Relaxed structures from a DFT study of Si on Hf's site next to Si on Hf's site in HfSiO4 (I41/amd)

They can include metastable forms, forms that only their symmetry keeps from distorting, and reference structures, such as a clean host or a free molecule. Many lattices were held, and may come from another functional. Learned potentials proposed many of the starting structures, and made any amorphous part.

A supercell with the defect (28 Hf, 120 O and 32 Si atoms, charge +1, net moment 1 μB), relaxed in HSE06:
180
Lattice="9.8718 3.2906 8.9562 3.2906 -9.8718 -8.9562 -3.2906 9.8718 -8.9562" pbc="T T T"
O -0.028 0.422 -16.78
Si -0.065 1.626 -15.669
O 1.22 -1.714 -15.322
O 1.266 1.501 -14.73
O 2.966 -0.397 -13.674
Si 1.675 0.635 -13.456
O 0.366 -0.384 -13.203
O -0.057 3.598 -13.193
Si 3.253 -1.683 -12.643
O 2.076 -4.918 -12.274
O 2.015 1.506 -12.155
O 4.661 1.599 -12.068
O 4.508 -1.591 -11.632
O 2.073 -1.703 -11.536
Si 3.286 -4.933 -11.187
Si 3.344 1.615 -11.201
Hf 0.191 5.195 -11.068
O -0.201 2.902 -10.776
O 6.675 2.857 -10.751
O 6.691 0.4 -10.746
O -0.064 0.302 -10.639
O 3.286 -6.152 -10.114
O 3.295 -3.72 -10.109
O 3.27 0.419 -10.075
O 3.239 2.853 -10.135
Hf 3.327 -8.23 -9.703
Hf 3.278 -1.649 -9.663
Si -0.047 1.573 -9.709
Si 6.609 1.63 -9.688
Hf 3.354 4.917 -9.705
O 5.362 -1.662 -9.298
O 5.386 4.91 -9.322
O -1.209 5.018 -9.342
O 1.217 4.986 -9.261
O 1.204 -1.709 -9.241
O 1.183 1.725 -8.663
O -1.225 8.195 -8.668
O 5.348 -4.885 -8.639
O 5.368 1.63 -8.642
O 7.807 1.617 -8.585
Hf 3.319 -4.954 -8.214
Si 6.548 -1.69 -8.182
Hf 3.279 1.644 -8.238
Si 6.591 4.921 -8.239
Si -0.035 4.964 -8.197
O 3.327 -7.018 -7.786
O 3.29 -2.868 -7.782
O 3.274 -0.434 -7.783
O 3.284 3.729 -7.822
O 3.301 6.154 -7.806
O 6.524 3.696 -7.172
O 6.506 6.143 -7.179
O 6.561 -2.88 -7.09
O 6.565 -0.445 -7.135
O -0.048 3.741 -7.141
O -0.022 6.168 -7.125
Hf 0.008 8.268 -6.782
Si 3.284 -1.651 -6.712
Hf 6.576 1.618 -6.72
Hf -0.008 1.659 -6.729
Si 3.266 4.937 -6.733
Hf 6.581 -5.062 -6.648
O 2.044 -4.939 -6.277
O 4.48 -4.94 -6.288
O 2.072 1.667 -6.334
O 4.503 1.663 -6.32
O 8.665 1.7 -6.261
O 4.503 8.239 -6.307
O 2.06 8.257 -6.287
O 8.514 4.954 -5.78
O 2.052 4.953 -5.654
O 2.076 -1.659 -5.624
O 4.489 -1.638 -5.621
O 8.658 -1.631 -5.611
O 4.47 4.927 -5.649
Hf 6.541 4.883 -5.342
Si 3.273 -4.927 -5.236
Hf 6.579 -1.661 -5.224
Si 9.917 1.614 -5.249
Si 3.283 1.675 -5.246
Hf -0.01 4.953 -5.218
Si 3.288 8.244 -5.228
O 6.525 6.958 -4.855
O 6.584 -6.076 -4.84
O 0.02 0.436 -4.821
O 6.585 0.441 -4.827
O 0.002 2.87 -4.825
O 6.592 2.874 -4.811
O 0.028 7.049 -4.815
O 6.588 -3.637 -4.72
O 3.283 0.459 -4.168
O 3.278 2.883 -4.157
O 3.298 9.465 -4.155
O 3.304 -3.774 -4.088
O 9.883 -3.72 -4.133
O 9.855 0.476 -4.112
O 3.315 7.037 -4.138
Hf 3.304 -1.568 -3.765
Si 6.544 8.156 -3.78
Si 6.623 -4.932 -3.748
Hf 9.862 -1.639 -3.71
Si 6.596 1.648 -3.743
Si 0.01 1.654 -3.741
Hf 3.262 4.946 -3.736
O 1.243 -1.655 -3.315
O 5.356 -1.619 -3.307
O 7.803 -1.609 -3.304
O 5.343 4.914 -3.335
O 1.202 4.95 -3.324
O 7.753 5.066 -3.271
Si 8.759 6.305 -3.175
O 7.947 7.773 -2.861
O 1.222 1.656 -2.661
O 5.381 1.65 -2.668
O 7.819 1.675 -2.672
O 5.396 -4.935 -2.626
O 7.813 -4.943 -2.63
O 5.459 8.211 -2.6
Hf 9.895 -4.945 -2.242
Si 6.583 -1.645 -2.241
Hf 9.864 1.638 -2.154
Hf 3.292 1.695 -2.224
Si 6.451 4.932 -2.185
Hf 3.276 8.23 -2.235
O 9.879 -2.868 -1.825
O 3.31 -2.755 -1.837
O 3.299 -0.376 -1.848
O 9.877 -0.446 -1.818
O 3.289 3.758 -1.829
O 3.289 6.169 -1.842
O 6.588 -2.869 -1.169
O 6.579 -0.438 -1.152
O 6.577 3.712 -1.162
O 6.633 10.24 -1.199
O 6.574 6.167 -1.147
Hf 6.551 1.626 -0.767
Si 9.882 -1.659 -0.743
Si 3.3 -1.541 -0.737
Si 3.289 4.965 -0.729
Hf 6.506 8.228 -0.633
O 2.09 1.641 -0.362
O 4.517 1.633 -0.371
O 11.106 -4.926 -0.337
O 8.629 1.565 -0.293
O 4.485 8.188 -0.305
O 4.528 -1.69 0.302
O 11.085 -1.655 0.349
O 8.66 -1.643 0.33
O 4.546 5.011 0.288
O 8.626 4.959 0.343
Hf 6.588 -1.656 0.735
Hf 6.586 11.542 0.736
Si 3.305 1.636 0.765
Si 9.852 1.621 0.777
Hf 6.558 4.939 0.788
O 6.584 0.415 1.164
O 6.582 2.865 1.167
O 6.609 7.035 1.184
O 6.534 9.443 1.17
O 3.31 0.292 1.629
O 3.348 2.969 1.614
O 9.864 2.863 1.823
O 9.857 0.424 1.879
Hf 9.863 -1.659 2.204
Si 6.655 1.639 2.204
Si 6.574 8.245 2.274
O 5.391 4.962 2.645
O 7.804 4.934 2.667
O 5.348 1.589 3.283
O 7.81 1.643 3.321
O 7.79 8.271 3.341
Si 6.585 4.94 3.742
Hf 9.878 1.654 3.754
O 9.928 -0.457 4.197
O 6.57 3.705 4.8
Hf 6.566 1.654 5.292
O 8.687 1.63 5.627
O 8.67 4.929 6.295
Si 9.891 1.621 6.712
O 9.876 2.825 7.798
